DFT results

We ran a dielectric-dependent hybrid+SOC on the β-Al0.5In0.25Ga1.25O3/β-Ga0.5Al1.5O3 heterojunction, coherently strained to (010)-oriented β-Al0.5Ga1.5O3 and found that its conduction band lineup (second layer measured from the first layer) is 1.31 eV, its calculated Eg(first layer) is 5.21 eV and its calculated Eg(second layer) is 6.78 eV.
When the AlSb0.4375P0.5625/Ga0.5Al0.5As heterojunction, coherently strained to (001)-oriented GaAs is calculated with HSE06+SOC, the conduction band lineup (second layer measured from the first layer) is 0.415 eV, the valence band lineup (first layer measured from the second layer) is 0.307 eV, the calculated Eg(first layer) is 1.23 eV and the calculated Eg(second layer) is 1.96 eV.
We ran HSE06+SOC on In0.1875Al0.125Ga0.6875As/GaAs0.625Sb0.375 on GaAs(001) and found that its conduction band lineup (second layer measured from the first layer) is 0.164 eV, its valence band lineup (first layer measured from the second layer) is -0.535 eV, its calculated Eg(first layer) is 1.23 eV and its calculated Eg(second layer) is 0.859 eV.
We ran HSE06+SOC on Si/Ge on Si0.78125Ge0.21875(001) and found that its conduction band lineup (second layer measured from the first layer) is 0.531 eV, its valence band lineup (first layer measured from the second layer) is -0.941 eV, its calculated Eg(first layer) is 0.979 eV and its calculated Eg(second layer) is 0.570 eV. In the lab, the interface of Si with Ge shows a conduction band offset of 0.24 eV (in size, 298 K, n-Ge on p-Si heterojunction, capacitance-voltage) and a valence band offset of 0.39 eV (Ge's edge is the higher, (001) face, Ge deposited by CVD on (001) Si, probably not pseudomorphic, reverse-bias capacitance).
When the In0.3125Ga0.6875As0.0625Sb0.9375/Al0.75Ga0.25As0.0625Sb0.9375 heterojunction, coherently strained to (001)-oriented GaSb is calculated with HSE06+SOC, the conduction band lineup (second layer measured from the first layer) is 0.649 eV, the valence band lineup (first layer measured from the second layer) is 0.451 eV, the calculated Eg(first layer) is 0.311 eV and the calculated Eg(second layer) is 1.41 eV.
We ran HSE06+SOC on the Ga0.9375Al0.0625As/Ga0.8125Al0.1875As heterojunction, coherently strained to (001)-oriented GaAs and found that its conduction band lineup (second layer measured from the first layer) is 0.0870 eV, its valence band lineup (first layer measured from the second layer) is 0.0735 eV, its calculated Eg(first layer) is 1.37 eV and its calculated Eg(second layer) is 1.53 eV.
When the AlAs/Al0.1875Ga0.8125As0.5625Sb0.4375 heterojunction, coherently strained to (001)-oriented GaAs is calculated with HSE06+SOC, the conduction band lineup (second layer measured from the first layer) is 0.239 eV, the valence band lineup (first layer measured from the second layer) is -1.12 eV, the calculated Eg(first layer) is 1.97 eV and the calculated Eg(second layer) is 1.09 eV.
When the Ga0.5625In0.4375As/Ga0.5625Al0.4375As heterojunction, coherently strained to (001)-oriented GaAs is calculated with HSE06+SOC, the conduction band lineup (second layer measured from the first layer) is 0.719 eV, the valence band lineup (first layer measured from the second layer) is 0.412 eV, the calculated Eg(first layer) is 0.784 eV and the calculated Eg(second layer) is 1.92 eV.
We ran HSE06+SOC on the Ga0.8125In0.1875Sb/Al0.75In0.25As heterojunction, coherently strained to (110)-oriented In0.725Ga0.275As and found that its conduction band lineup (second layer measured from the first layer) is -0.0854 eV, its valence band lineup (first layer measured from the second layer) is 1.14 eV, its calculated Eg(first layer) is 0.361 eV and its calculated Eg(second layer) is 1.42 eV.
We ran HSE06+SOC on In0.3125Ga0.6875As0.25Sb0.75/In0.5625Al0.1875Ga0.25As0.4375Sb0.5625 on GaSb(001) and found that its conduction band lineup (second layer measured from the first layer) is 0.0241 eV, its valence band lineup (first layer measured from the second layer) is 0.181 eV, its calculated Eg(first layer) is 0.313 eV and its calculated Eg(second layer) is 0.518 eV.
When the GaSb0.9375As0.0625/In0.4375Al0.5625As0.5Sb0.5 heterojunction, coherently strained to (001)-oriented GaSb is calculated with HSE06+SOC, the conduction band lineup (second layer measured from the first layer) is 0.124 eV, the valence band lineup (first layer measured from the second layer) is 0.493 eV, the calculated Eg(first layer) is 0.500 eV and the calculated Eg(second layer) is 1.12 eV.
We ran HSE06+SOC on the Ga0.0625In0.9375As/AlAs heterojunction, coherently strained to (110)-oriented In0.49Ga0.51As and found that its conduction band lineup (second layer measured from the first layer) is 0.836 eV, its valence band lineup (first layer measured from the second layer) is 0.593 eV, its calculated Eg(first layer) is 0.396 eV and its calculated Eg(second layer) is 1.83 eV.